SrAsH (R3m, No. 160), neutral vacancy on the hydrogen sublattice (V$_\text{H}$), 48-atom cell | r²SCAN+D3(BJ)-ATM | theoretical widest DOS gap near the Fermi level E$_F$ 0.947 eV | theoretical ε(lowest unoccupied) − ε(highest occupied) 0.000 eV
Sc2S3, F substituting for S (3-fold site) in a sheet, 1 in 21 | DFT (r2SCAN) | theoretical widest DOS gap near the Fermi level E$_F$ 2.337 eV | theoretical ε(lowest unoccupied) − ε(highest occupied) 0.000 eV
Ru$_4$Al$_3$B$_2$ (P4/mmm, No. 123), germanium dopant on an aluminum site (Ge$_\text{Al}$) (next to 2 Al, 4 B and 8 Ru), 1 in 12 | hybrid DFT (HSE06) | substitution energy E$_{sub}$ 2.40 eV
(100) Ca$_2$Ag surface (I4/mmm, No. 139), 5.5 Å film | DFT (r2SCAN) | surface energy γ 0.75 J m⁻²
Al$_4$NP$_3$ (Amm2, No. 38), neutral vacancy on the aluminum sublattice (V$_\text{Al}$) (next to 4 P), 32-atom cell, from the pure elements | hybrid DFT (HSE06) (remark: doubtful: it includes the strain energy of another functional's geometry) | E$_{form}$ 4.71 eV
(11$\bar{2}$0) Zr$_3$NbC$_2$N$_2$ surface (P$\bar{6}$m2, No. 187), 7.9 Å film | hybrid DFT (HSE06) (remark: doubtful: it includes the strain energy of another functional's geometry) | surface energy γ 3.06 J m⁻²
TaNbCo4Al2 (P4/mmm) | optPBE-vdW | theoretical band gap E$_g$ 0.00 eV
(100) Y$_2$Cu$_2$O$_5$ surface (C2/m, No. 12), 22.9 Å film | MACE-MPA-0 (machine-learned potential) | surface energy γ 0.65 J m⁻²
Ti2CAs (P63/mmc), Al substituting for As, 5.56% Al | DFT (r2SCAN) | electronic DOS in a window of about ±0.4 eV centered on the Fermi energy 0.520 states/eV per atom
(110) Cs$_5$H$_4$Br surface (C2/m, No. 12), 13.0 Å film | HSEsol | electron affinity (EA) 0.65 eV
(110) ZrAg$_2$In surface (P4mm, No. 99), 4.5 Å film | r²SCAN+D3(BJ)-ATM | theoretical band gap E$_g$ 0.00 eV
(100) UAsTe surface (P4/nmm, No. 129), 4.1 Å film | SCAN+rVV10 (remark: doubtful: the cells may be in different spin or electronic states, so their differences needn't come from the stated change) | electron work function 5.11 eV
SnSSe (C2/m, No. 12) | HSE06+D3 | mean atomic volume 25.1 Å3/atom
GdGa$_2$ (P6/mmm, No. 191) | DFT (LDA) | electronic DOS in a window of about ±0.2 eV centered on the Fermi energy 0.519 states/eV per atom | avg. Fermi velocity v$_F$ 4.701 10⁵ m/s | spin polarization near the Fermi level -24.25 % | maximum local spin moment 6.966 μ_B
(110) Cs$_4$TlCl$_5$ surface (I4, No. 79), 15.1 Å film | DFT (r2SCAN) | theoretical band gap E$_g$ 4.59 eV
TaMnRuGa (F$\bar{4}$3m, No. 216) | r²SCAN-L | electronic DOS in a window of about ±0.2 eV centered on the Fermi energy 0.777 states/eV per atom | avg. Fermi velocity v$_F$ 2.022 10⁵ m/s | spin polarization near the Fermi level -88.91 % | maximum local spin moment 1.039 μ_B